Calculated properties

GGA-PBEsol gives monoclinic Na2H2SSe [Pm] a vt (polycrystal) of 1.746 km s⁻¹ and a θD^el of 223.8 K.
GGA-PBEsol predicts that cubic PbTiF6 [Fm-3m] (+3% uniaxial strain along [001], other dimensions held) has a lowest zone-centre optic mode frequency (negative when imaginary) of 19.20 cm^-1, an ε∞ (isotropic average) of 2.485, an isotropically averaged refractive index n(λ → ∞) of 1.576 and a ne − no of -0.005.
HSE predicts that monoclinic CoPtSe4 [P2/m] (+3% uniaxial strain along [010], other dimensions held) has a calculated E_gap of 0.00 eV.
MACE-MPA-0+D3(BJ) (machine-learned potential) gives monoclinic scandium sesquisulfide (Sc2S3) [C2/m] a lowest zone-centre optic mode frequency (negative when imaginary) of 80.92 cm^-1.
r²SCAN predicts that tetragonal TiNi2Cu [I-4m2] has a density of states within about 0.2 eV of the Fermi energy of 0.346 states/eV per atom, an average Fermi velocity of 4.431 10⁵ m/s, an orientationally averaged unscreened plasma frequency of 4.177 eV, an in-plane Drude plasma frequency of 4.450 eV, a bulk resistivity × MFP, directional mean of 13.87 10⁻¹⁶ Ω m² and a basal-plane ρλ of 12.54 10⁻¹⁶ Ω m².
GGA-PBEsol gives MgCa2F6 [P-31m] (+1.5% uniaxial strain along [0001]) a static εr of 7.0.
r²SCAN gives TiTaMo2 [F-43m] a density of states within about 0.2 eV of the Fermi energy of 1.090 states/eV per atom, an average Fermi velocity of 5.235 10⁵ m/s, a G_VRH of 62.77 GPa, a Young's modulus (Voigt–Reuss–Hill average) of 171.3 GPa, a single-crystal elastic constant C11 of 317.6 GPa and a single-crystal elastic constant C12 of 157.4 GPa.
GGA-PBEsol gives monoclinic Ga2AlB2N5 [Cm] (remark: doubtful) a harmonic average of the effective mass of holes over crystal directions of 0.854 mₑ.
r²SCAN predicts that tetragonal HfTaV2Ge2 [P4mm] has an electron-phonon resistivity at 300 K of 25.3 uOhm cm.
GGA-PBEsol predicts that trigonal Cd5HgZn2S8 [P3m1] has a calculated E_gap of 0.67 eV.
GGA-PBEsol predicts that β-silicon carbide has a B0 of 221 GPa. Experiment gives SiC (F-43m) a bulk modulus of 224 GPa (β (cubic)).
HSE gives trigonal Ga3AlP2As2 [P3m1] (+2.4% uniaxial strain along [1-100]) a calculated E_gap of 1.60 eV.
PET-OMAD-S+D3(BJ) (machine-learned potential) gives wurtzite BP [P63mc] (+1.6% uniaxial strain along [0001], other dimensions held) an E_strained − E_unstrained of 3.928 meV atom⁻¹ and a longitudinal stress in uniaxial tension (+) or compression (−) of 6.682 GPa.
r²SCAN gives LaPd2Al3 [P6/mmm] a formation energy from the elements of -0.88 eV atom⁻¹.
GGA-PBEsol predicts that MnRhPtIn [F-43m] (remark: doubtful: the cell is unstable against strain in DFT) has a single-crystal elastic constant C11 of 127.4 GPa, a single-crystal elastic constant C12 of 212.5 GPa and a single-crystal elastic constant C44 of 98.45 GPa.
DFT-LDA gives tetragonal zinc thiogallate (ZnGa2S4) [I-42m] an average volume per atom of 19.7 Å³ per atom.
GGA-PBEsol predicts that orthorhombic BeHg3S2Se2 [Fmm2] (+2% biaxial strain in the (001) plane) has a calculated minimum vertical band gap of 0.201 eV.
r²SCAN gives Ca2SnF8 [C2/m] (+2.25% shear strain between [010] and [001]) a mean NN distance of 2.065 Å, a shortest Sn–X distance (X in the first shell) of 1.936 Å and a largest Sn–ligand distance in the first coordination shell of 1.993 Å.
HSE gives monoclinic Na2Hg2TeSe [C2/m] (remark: doubtful: it relaxed to a cell whose proportions differ from the given one's by over 8%) a formation energy from the elements of -0.63 eV atom⁻¹.
GGA-PBEsol gives t-lanthanum vanadate a single-crystal elastic constant C33 of 297.2 GPa, a single-crystal elastic constant C44 of 34.35 GPa, an isotropic Poisson ratio (VRH) of 0.364, an aggregate compressional wave velocity VP of 5.883 km s⁻¹, a vt (polycrystal) of 2.720 km s⁻¹ and a θD^el of 370.5 K.
GGA-PBEsol predicts that rhombohedral HgZn4Se2Te3 [R3m] (-2.4% uniaxial strain along [11-20]) has an average volume per atom of 26.6 Å³ per atom.
LAK predicts that hexagonal MgAg3 [P63/mmc] (remark: doubtful: it includes the strain energy of another functional's geometry) has a formation energy from the elements of 0.00 eV atom⁻¹.
HSE gives tetragonal Mg3CuZn2 [P4/mmm] a calculated E_gap of 0.00 eV.
r2SCAN+rVV10 gives hexagonal IrZn2Ge [P63/mmc] (remark: doubtful: it includes the strain energy of another functional's geometry) a formation energy from the elements of -0.28 eV atom⁻¹.
HSE predicts that WAlO4 [Cmmm] (+1.2% biaxial strain in the (010) plane) (remark: without LO-TO splitting) has a highest phonon wavenumber at q = 0 (without LO–TO splitting) of 877 cm^-1.
EV93 predicts that NaHTe [C2] (remark: doubtful) has a harmonic average of the effective mass of holes over crystal directions of 1.218 mₑ.
PBEsol+D3(BJ) predicts that monoclinic InSbF6 [C2/m] (remark: doubtful: it includes the strain energy of another functional's geometry) has a formation energy from the elements of -2.35 eV atom⁻¹.
r²SCAN gives orthorhombic TaMo5 [Cmmm] (remark: without LO-TO splitting) a highest phonon wavenumber at q = 0 (without LO–TO splitting) of 276 cm^-1.
r2SCAN+SOC predicts that rhombohedral Pb3Te4 [R-3m] has a calculated E_gap of 0.00 eV.
r²SCAN predicts that tetragonal Pt4GaSi [P4/mmm] has a lattice constant a of 4.055 Å, a lattice constant c of 5.778 Å, a theoretical density of 15.35 g/cm3 and a mean NN distance of 2.472 Å.
r2SCAN+rVV10 predicts that rhombohedral Cd7S2Se3Te2 [R3m] has an effective mass of electrons of 0.09 mₑ.
GGA-PBEsol gives CaGa3Al [I4mm] (at 4 GPa) an average volume per atom of 18.8 Å³ per atom.